Sn2Si3 [Imm2], on the lattice of Ge2Si3 by r2SCAN → average nearest-neighbor distance ⟨dNN⟩ 2.358 Å, avg. NN distance at the Sn site (4 neighbors) 2.471 Å
monoclinic Hf1 Ni1 Si4 Ti2 [Pm, monoclinic], (010) biaxial strain, ε = -2% by PBEsol → D(E) averaged from about 0.2 eV below to about 0.2 eV above EF 0.516 states/eV per atom, energy relative to the unstrained structure 8.896 meV per atom, mean in-plane stress σ∥ (positive = tensile) -4.964 GPa
tetragonal K1 Mg1 N2 Y1 [P-4m2, tetragonal], at a pressure of 3 GPa by PBEsol → εs 10.2
corundum-type diindium trioxide [R-3c, rhombohedral], (10-10) biaxial strain, ε = -0.5% by PBE → theoretical smallest direct gap 1.041 eV [experiment: unstrained In2O3 (cubic, Ia-3): band gap = 2.8 eV]
orthorhombic Al1 Pd1 [Pnma, orthorhombic] by AM05 → V/N 14.2 Å³ per atom
orthorhombic ordered Ge₀.₅Si₀.₅O₂ [Cmmm, orthorhombic] by PET-OMat-S (machine-learned potential) (remark: without LO-TO splitting) → top zone-centre optical mode 840 1/cm
orthorhombic Al1 Co1 Pt1 Ti1 [Pmmm, orthorhombic] by PBE → ΔEf -0.67 eV per atom
tetragonal Ni2 O4 Se1 [P4₁22, tetragonal] by PBE+U → maximum site-projected spin moment 1.770 μ_B
monoclinic Cd1 Cl4 Pb1 [P2/m, monoclinic] by LDA → theoretical smallest direct gap 3.386 eV
tetragonal Mg1 O2 Sn1 [P4mm, tetragonal], at a pressure of 4 GPa by HSE06@PBE → theoretical energy band gap 1.68 eV
monoclinic Cd5 Mg1 S6 [Cm, monoclinic] by PBE → orientationally averaged effective hole mass (harmonic average) 0.366 m_e
Y₂CdS₄ thiospinel, (001) biaxial strain, ε = -0.5% by PBEsol → V/N 24.5 Å³ per atom